DFT results

Calculations on ScZr2Ru4Ga (space group R-3m, No. 166) with DFT-r2SCAN yield an electrical resistivity at 300 K of 14 μΩ-cm.
With DFT-r2SCAN, we obtain for Er2CdGe2 (space group P4/mbm, No. 127) an electrical resistivity at 300 K of 37 μΩ-cm.
Calculations on CaCoIrSi2 (space group I-4m2) with PBEsol + SOC yield an electrical resistivity at 300 K of 13 μΩ-cm.
With PBEsol + SOC, we obtain for Sc3As2Te (space group I4/mmm) an electrical resistivity at 300 K of 21 μΩ-cm.
Measurements on Ta2Si (I4/mcm) find a resistivity of 124 μΩ cm (293 K). With DFT-r2SCAN, we obtain for ditantalum silicide (space group I4/mcm, No. 140) an electrical resistivity at 300 K of 36 μΩ-cm.
In the lab, Ag (Fm-3m) shows a resistivity of 1.6 μΩ cm (bulk). Calculations on silver (space group Fm-3m, No. 225) with DFT-r2SCAN yield an electrical resistivity at 300 K of 2 μΩ-cm.
As measured, Hf (hcp, P63/mmc) has a resistivity of 33.7 μΩ cm (298 K, commercially pure, 0.2-3% Zr). With DFT-r2SCAN, we obtain for hafnium (space group P63/mmc, No. 194) an electrical resistivity at 300 K of 53 μΩ-cm.
Calculations on iridium monoboride (space group Cmcm, No. 63) with DFT-r2SCAN yield an electrical resistivity at 300 K of 11 μΩ-cm.
Calculations on Zr6ON2 (space group Pnnm) with DFT-r2SCAN yield an electrical resistivity at 300 K of 140 μΩ-cm.
Calculations on neodymium diantimonide (space group Cmce, No. 64) with DFT-r2SCAN yield an electrical resistivity at 300 K of 38 μΩ-cm.
Calculations on Y2ZrN3 (space group P-3m1, No. 164) with DFT-r2SCAN yield an electrical resistivity at 300 K of 22 μΩ-cm.
With DFT-r2SCAN, we obtain for Ta4Nb (space group I4/m, No. 87) an electrical resistivity at 300 K of 20 μΩ-cm.
With DFT-r2SCAN, we obtain for Pd3Si (space group Pnma, No. 62) an electrical resistivity at 300 K of 24 μΩ-cm.
Calculations on LaPtGa6 (space group P4/mmm, No. 123) with DFT-r2SCAN yield an electrical resistivity at 300 K of 22 μΩ-cm.
With DFT-PBEsol, we obtain for Fe6Si2B (space group P-62m, No. 189) an electrical resistivity at 300 K of 27 μΩ-cm.
With PBEsol + SOC, we obtain for LaIr2 (space group Fd-3m, No. 227) an electrical resistivity at 300 K of 120 μΩ-cm.